{"formula": "F⁻-mediated splitting of SiH2(OH)-SnH3 (SiGeSn model cluster) at its Si–Sn bond under aqueous conditions", "case": "3 added explicit waters, c(etchant) = 1 mol/L, along the associative path", "xc": "PBE0-D3(BJ)/SMD//B3LYP-D4", "remark": "this method missed its lab check", "relative Gibbs energy of the pre-reactive complex (25 °C, separated reactants as zero) [kJ mol⁻¹]": 19.5, "ΔG of the first intermediate (adduct) vs. separated reactants at 25 °C [kJ mol⁻¹]": 32.7, "G_rel of intermediate 2 after bond scission and attachment of a new group to the center (25 °C, reference: separated reactants) [kJ mol⁻¹]": -10.1, "free energy of the third activated complex (H transfer) relative to the sum of the individual reactant free energies at 25 °C [kJ mol⁻¹]": 18.7, "product-complex free energy at 25 °C, referenced to the free reactants [kJ mol⁻¹]": -34.7}
{"formula": "the aqueous cleavage of the Si-N bond of Si(OSi(OH)3)(OH)2-NHSiH3 (a cluster model of nitride with silica on it) by HF with H3PO4", "case": "3 further explicit waters, etchant at 1 mol/L, its parts already together, associative path", "xc": "ωB97M-V/SMD//B3LYP-D4", "remark": "this method missed its lab check", "relative Gibbs energy of the pre-reactive complex (25 °C, separated reactants as zero) [kJ mol⁻¹]": 16.7, "activation free energy from the separated reactants to the first transition state (Si–F bond formation) at 25 °C [kJ mol⁻¹]": 24.0, "free energy ΔG of the reaction intermediate referenced to infinitely separated reactants (adduct, 25 °C) [kJ mol⁻¹]": -14.8, "Gibbs free energy of TS2 (Si–N bond cleavage) relative to the separated reactants at 25 °C [kJ mol⁻¹]": -9.0, "product-complex free energy at 25 °C, referenced to the free reactants [kJ mol⁻¹]": -55.5}
{"formula": "In–O bond cleavage in In(OH)F(H2O)-OIn(OH)2(H2O) (a cluster model of In2O3) by HF in aqueous solution", "case": "microsolvated by 3 extra waters, 1 mol/L etchant, metal binds the entering ligand first", "xc": "ωB97M-V/C-PCM//B3LYP-D4", "remark": "this method missed its lab check; includes the metal's uptake of water; the metal may hold too few waters; forms with a further bridge, which can be much lower, were left out", "relative Gibbs energy of the pre-reactive complex (25 °C, separated reactants as zero) [kJ mol⁻¹]": -106.9, "activation free energy from the separated reactants to the first transition state (In–F bond formation) at 25 °C [kJ mol⁻¹]": -77.3, "product-complex free energy at 25 °C, referenced to the free reactants [kJ mol⁻¹]": -94.7}
{"formula": "aqueous Ge(OH)3-SiH3 + HF + H3O⁺ reaction (Ge–Si cleavage, SiGe cluster model)", "case": "3 additional explicit water molecules, 1 M preassociated etchant, associative pathway", "xc": "ωB97M-V/C-PCM//B3LYP-D4", "remark": "this method missed its lab check", "relative Gibbs energy of the pre-reactive complex (25 °C, separated reactants as zero) [kJ mol⁻¹]": 10.9, "free energy of activation from the separated reactants to the first transition state at 25 °C (Ge–F bond formation with 2 hydrogen transfers) [kJ mol⁻¹]": 23.2, "free energy ΔG of the reaction intermediate referenced to infinitely separated reactants (adduct, 25 °C) [kJ mol⁻¹]": 0.3, "ΔG‡ of TS2 (Ge–Si scission with 3 H transfers, 25 °C) measured from the separated reactants [kJ mol⁻¹]": 206.2, "product-complex free energy at 25 °C, referenced to the free reactants [kJ mol⁻¹]": -0.3}
{"formula": "the aqueous cleavage of the Si-O bond of Si(OH)2-O in the ring Si(OH)2O(SiH2O) (a cluster model of strained SiO2) by HF with HCl", "case": "3 further explicit waters, etchant at 1 mol/L, its parts already together, associative path", "xc": "DLPNO-CCSD(T)/CBS//B3LYP-D4 plus ωB97M-V/SMD solvation", "remark": "this method missed its lab check", "relative Gibbs energy of the pre-reactive complex (25 °C, separated reactants as zero) [kJ mol⁻¹]": 15.8, "activation free energy from the separated reactants to the first transition state (Si–F bond formation) at 25 °C [kJ mol⁻¹]": 29.9, "product-complex free energy at 25 °C, referenced to the free reactants [kJ mol⁻¹]": -115.2}
{"formula": "the aqueous cleavage of the Mo-O bond of MoO2(OH)-OMoO2OH (a cluster model of MoO3) by H3PO4", "case": "2 further explicit waters, etchant at 1 mol/L, a path on which the metal first binds the new group", "xc": "LC-ωPBE-D3(BJ)/SMD//B3LYP-D4", "remark": "this method missed its lab check; includes the metal's uptake of water; the metal may hold too few waters; forms with a further bridge, which can be much lower, were left out", "relative Gibbs energy of the pre-reactive complex (25 °C, separated reactants as zero) [kJ mol⁻¹]": -0.3, "activation free energy ΔG‡ from the isolated reactants to TS1 at 25 °C (H transfer with formation of the Mo-O bond) [kJ mol⁻¹]": 19.3, "ΔG of the first intermediate (bond unbroken, new non-aqua ligand on the metal) vs. separated reactants at 25 °C [kJ mol⁻¹]": -22.5, "ΔG‡(TS2, H transfer) measured from the separated reactants at 25 °C [kJ mol⁻¹]": 2.7, "second-intermediate free energy referenced to the free reactants (bond not yet broken, entering group other than water bonded to the metal, 25 °C) [kJ mol⁻¹]": -0.2, "TS3 free energy vs. free reactants (Mo-O bond rupture, 25 °C) [kJ mol⁻¹]": 8.7}
{"formula": "wet-etch step in which aqueous OH⁻ breaks the Si-O bond of the SiO2 cluster model Si(OSiH3)(OH)2-OSiH3", "case": "4 added explicit waters, c(etchant) = 1 mol/L, along the associative path", "xc": "ωB97M-V/C-PCM//B3LYP-D4", "remark": "this method missed its lab check", "relative Gibbs energy of the pre-reactive complex (25 °C, separated reactants as zero) [kJ mol⁻¹]": -21.0, "activation free energy ΔG‡ from the isolated reactants to TS1 at 25 °C (H transfer with formation of the Si-O bond) [kJ mol⁻¹]": 38.8, "free energy ΔG of the reaction intermediate referenced to infinitely separated reactants (adduct, 25 °C) [kJ mol⁻¹]": -2.5, "Gibbs free energy of TS2 (Si–O bond cleavage) relative to the separated reactants at 25 °C [kJ mol⁻¹]": 25.8, "product-complex free energy at 25 °C, referenced to the free reactants [kJ mol⁻¹]": -20.3}
{"formula": "cleavage of Si(SiH3)F2-H at the Si-H bond by HF2⁻ in the presence of NH4⁺ in aqueous solution, as a model of silicon", "case": "3 additional explicit water molecules, 1 M preassociated etchant, associative pathway", "xc": "ωB97M-V/C-PCM//B3LYP-D4", "remark": "this method missed its lab check", "relative Gibbs energy of the pre-reactive complex (25 °C, separated reactants as zero) [kJ mol⁻¹]": 23.6, "ΔG of the first intermediate (adduct) vs. separated reactants at 25 °C [kJ mol⁻¹]": -1.0, "ΔG_TS2 (Si-F bond forming + H transfer, T = 25 °C, relative to the free reactants) [kJ mol⁻¹]": 36.5, "ΔG(separated reactants → adduct Int2) at 25 °C [kJ mol⁻¹]": 37.0, "Gibbs energy of the third transition state relative to the separated reactants, Si-H breaks and H transfer, 25 °C [kJ mol⁻¹]": 42.3, "product-complex free energy at 25 °C, referenced to the free reactants [kJ mol⁻¹]": -115.6}
{"formula": "aqueous oxidation of the Si-As bond of SiF3-AsH2 (a cluster model of arsenic-doped silicon) by HO2⁻", "case": "3 additional explicit water molecules, 1 M etchant, stepwise oxidation", "xc": "ωB97M-V/SMD//B3LYP-D4", "remark": "this method missed its lab check", "relative Gibbs energy of the pre-reactive complex (25 °C, separated reactants as zero) [kJ mol⁻¹]": 23.5, "free energy ΔG of the reaction intermediate referenced to infinitely separated reactants (adduct, 25 °C) [kJ mol⁻¹]": -50.1, "free energy of the second transition state (formation of the As-O bond, cleavage of the Si-As and O-O bonds and hydrogen transfer) with respect to the isolated reactants at 25 °C [kJ mol⁻¹]": -2.6, "product-complex free energy at 25 °C, referenced to the free reactants [kJ mol⁻¹]": -452.1}
{"formula": "aqueous Sn(OH)2F-OSn(OH)3 + HF + H3O⁺ reaction (Sn–O cleavage, SnO2 cluster model)", "case": "with 3 extra waters treated explicitly, 1 mol L⁻¹ preassembled etchant, metal first coordinates the incoming group", "xc": "PBE0-D3(BJ)/SMD//B3LYP-D4", "remark": "this method missed its lab check; includes the metal's uptake of water; the metal may hold too few waters; forms with a further bridge, which can be much lower, were left out", "relative Gibbs energy of the pre-reactive complex (25 °C, separated reactants as zero) [kJ mol⁻¹]": -110.1}
{"formula": "the aqueous cleavage of the Si-O bond of Si(CH3)(OH)2-OSiH3 (a cluster model of a low-k organosilicate) by OH⁻", "case": "2 further explicit waters, etchant at 1 mol/L, associative path", "xc": "ωB97M-V/C-PCM//B3LYP-D4", "remark": "this method missed its lab check", "relative Gibbs energy of the pre-reactive complex (25 °C, separated reactants as zero) [kJ mol⁻¹]": -21.5, "activation free energy from the separated reactants to the first transition state (Si–O bond formation) at 25 °C [kJ mol⁻¹]": 26.3, "free energy ΔG of the reaction intermediate referenced to infinitely separated reactants (adduct, 25 °C) [kJ mol⁻¹]": 8.1, "Gibbs free energy of TS2 (Si–O bond cleavage) relative to the separated reactants at 25 °C [kJ mol⁻¹]": 19.6, "product-complex free energy at 25 °C, referenced to the free reactants [kJ mol⁻¹]": -35.1}
{"formula": "Si nitride Si-N bond cleavage by H2PO4⁻ (Si(OH)3-NHSi(OH)3 cluster, aqueous phase)", "case": "3 added explicit waters, c(etchant) = 1 mol/L, along the associative path", "xc": "ωB97M-V/C-PCM//B3LYP-D4", "remark": "this method missed its lab check", "relative Gibbs energy of the pre-reactive complex (25 °C, separated reactants as zero) [kJ mol⁻¹]": -21.3, "activation free energy from the separated reactants to the first transition state (Si–O bond formation) at 25 °C [kJ mol⁻¹]": 44.6, "free energy ΔG of the reaction intermediate referenced to infinitely separated reactants (adduct, 25 °C) [kJ mol⁻¹]": -9.3, "Gibbs free energy of TS2 (Si–N bond cleavage) relative to the separated reactants at 25 °C [kJ mol⁻¹]": -4.2, "product-complex free energy at 25 °C, referenced to the free reactants [kJ mol⁻¹]": -52.4}
{"formula": "wet-etch step in which aqueous OH⁻ breaks the Al-As bond of the AlAs cluster model Al(OH)2(H2O)-AsH2", "case": "1 M etchant, +3 explicit H2O, hydrolytic cleavage", "xc": "r2SCAN-D4/SMD//B3LYP-D4", "remark": "this method missed its lab check; includes the metal's uptake of water; the metal may hold too few waters", "relative Gibbs energy of the pre-reactive complex (25 °C, separated reactants as zero) [kJ mol⁻¹]": -67.5, "G(TS1) − G(separated reactants) for Al–As scission at 25 °C [kJ mol⁻¹]": -47.0, "free energy of the intermediate referenced to the isolated reactants, bond broken with no new group other than water on the metal, T = 25 °C [kJ mol⁻¹]": -66.9, "product-complex free energy at 25 °C, referenced to the free reactants [kJ mol⁻¹]": -131.6}
{"formula": "the aqueous oxidation of the Si-Si bond of SiH2-Si on an edge of a ten-atom cage cut from silicon and capped with H, as on a (100) face (a cluster model of silicon) by peracetic acid with HF", "case": "3 further explicit waters, etchant at 1 mol/L, its parts already together, multistep oxidation", "xc": "LC-ωPBE-D3(BJ)/SMD//B3LYP-D4", "remark": "this method missed its lab check", "relative Gibbs energy of the pre-reactive complex (25 °C, separated reactants as zero) [kJ mol⁻¹]": 18.4, "activation free energy from the separated reactants to the first transition state (Si–O bond formation) at 25 °C [kJ mol⁻¹]": 116.0, "free energy ΔG of the reaction intermediate referenced to infinitely separated reactants (adduct, 25 °C) [kJ mol⁻¹]": 109.2, "Gibbs free energy change from the free reactants to the second transition state (Si–O bond forms as the Si–Si and O–O bonds break) at 25 °C [kJ mol⁻¹]": 142.2, "product-complex free energy at 25 °C, referenced to the free reactants [kJ mol⁻¹]": -440.9}
{"formula": "Si nitride Si-N bond cleavage by HF2⁻ (SiF3-NHSiH3 cluster, aqueous phase)", "case": "1 explicit waters beyond the reactants, c(etchant) = 1 mol/L, associative", "xc": "ωB97M-V/SMD//B3LYP-D4", "remark": "this method missed its lab check; with so few waters the separated reactants lie too high, so the etchant seems too reactive", "relative Gibbs energy of the pre-reactive complex (25 °C, separated reactants as zero) [kJ mol⁻¹]": 19.9, "ΔG of the first intermediate (adduct) vs. separated reactants at 25 °C [kJ mol⁻¹]": -26.7, "ΔG(TS2) vs. separated reactants (Si–O formation, 2 H transfers, 25 °C) [kJ mol⁻¹]": 7.9, "ΔG(separated reactants → adduct Int2) at 25 °C [kJ mol⁻¹]": -53.7, "TS3 free energy vs. free reactants (Si-N bond rupture, 25 °C) [kJ mol⁻¹]": -29.0, "product-complex free energy at 25 °C, referenced to the free reactants [kJ mol⁻¹]": -66.7}
{"formula": "the aqueous oxidation of the Ge-Si bond of GeH(SiH3)2-SiH3 (a cluster model of SiGe) by H2O2 with HCl", "case": "3 further explicit waters, etchant at 1 mol/L, its parts already together, one-step oxidation", "xc": "r2SCAN-D4/SMD//B3LYP-D4", "remark": "this method missed its lab check", "relative Gibbs energy of the pre-reactive complex (25 °C, separated reactants as zero) [kJ mol⁻¹]": 33.8, "Gibbs free energy of activation from the separated reactants, Ge–O and Si–O forming, Ge–Si and O–O breaking, 2 H transferred, T = 25 °C [kJ mol⁻¹]": 93.5, "product-complex free energy at 25 °C, referenced to the free reactants [kJ mol⁻¹]": -398.1}